Calculated properties

PBEsol run on ZnAg₂Sr (space group R3m), (112̄0) surface plane, 4.5-Å-thick slab finished: calculated energy band gap = 0.00 eV
PET-OMat-S (machine-learned potential) run on ZnCuAuHf (space group F4̄3m) finished: softest optical mode frequency at q = 0 (negative if unstable) = 102.0 cm^-1
HSE06 run on PbMgSSe (space group P6̄m2), (112̄0) surface plane, 4.0-Å-thick slab finished: calculated direct band gap = 2.759 eV
HSE06 run on Pt₂Ti₂GeSi (space group R3m), Hf at the Ti position (site 1 of 4), doped with 8.33% hafnium finished: cell parameter a = 4.176 Å, lattice parameter c = 40.95 Å, average distance from the impurity site to the 4 nearest atoms = 2.636 Å, relative variation of the volume per atom = 0.932 %